| crystal | symmetry | system | method | remark | result |
|---|---|---|---|---|---|
| V₂W₃CN₄ | P3m1, no. 156 | neutral vanadium-on-W antisite defect (site 3 of 3), 40-atom cell | hybrid DFT (HSE06) | doubtful: the average over energy may be far from the value at the Fermi level itself, and can even change the other way | density of states within about 0.4 eV of the Fermi level 0.316 states/eV per atom |
| Zr₂NbSe₆ | - | As replacing Se (As_Se) (next to 1 Nb and 2 Zr) in a sheet, 1 in 18 | r2SCAN+D3(BJ)-ATM | - | work function 5.23 eV |
| MgZn₂S₂Te | Imm2, no. 44 | - | HISS | - | calculated band gap 2.44 eV |
| Lu4B3C4 | P2/m | neutral Lu vacancy (11-fold site), 44-atom cell, from the pure elements | PET-OMAD-S (machine-learned potential) | - | formation energy 5.64 eV |
| Cr3Si-type Mo₃Al | - | Sc replacing Al (Sc_Al), 1 in 8 | mBEEF | - | substitution energy 2.06 eV |
| TiNi8 | I4/mmm | (100) surface, 3.7 Å film | PBEsol+DMFT | - | largest lasting moment of a d shell in the paramagnet 0.529 μB; largest instantaneous moment of a d shell 1.625 μB; mass enhancement of the quasiparticles 2.567 |
| Mn₂Ni₃Cu | P4/mmm, no. 123 | - | DFT (r2SCAN) | - | volume 11.8 Å³ per atom |
| Sc₃Se | I-4, no. 82 | (100) surface plane, 11.0 Å film | hybrid DFT (HSE06) | doubtful: it includes the strain energy of another functional's geometry | surface energy 1.10 J/m² |
| ZrS₂ | Fd-3m, no. 227 | (001) surface plane, 10.3 Å film | MS-B86bl | doubtful: it includes the strain energy of another functional's geometry | surface energy 0.40 J/m² |
| TaW₇ | P-4m2, no. 115 | Nb replacing Ta (Nb_Ta), 1 in 4 | DFT (r2SCAN) | - | lattice constant a 5.079 Å; lattice constant c 5.075 Å; mean distance from the doped site to its 14 nearest neighbours 2.951 Å; change in volume per atom 0.003 % |
| TiTaV2O6 | R3 | neutral Ta-on-V antisite (site 1 of 2), 40-atom cell, from the pure elements | r2SCAN+D3(BJ)-ATM | doubtful | formation energy 1.47 eV |
| ZrTi6Sn2Si2 | R3m | - | hybrid DFT (HSE06) | doubtful: it includes the strain energy of another functional's geometry | formation energy -0.51 eV per atom |
| Ta2Mo | P-3m1 | - | DFT (LDA) | - | density of states within about 0.2 eV of the Fermi level 0.978 states/eV per atom |
| A15 Ta₃Au | Pm-3n, no. 223 | - | HSEsol | - | density of states within about 0.4 eV of the Fermi level 0.851 states/eV per atom |
| LaScSn₆ | P4/mmm, no. 123 | - | DFT (r2SCAN) | - | lattice constant a 4.781 Å; lattice constant c 9.088 Å |
| Ga₃Al₂N₃P₂ | R3m, no. 160 | (11-20) surface plane, 5.1 Å film | hybrid DFT (HSE06) | - | calculated smallest direct gap 1.674 eV |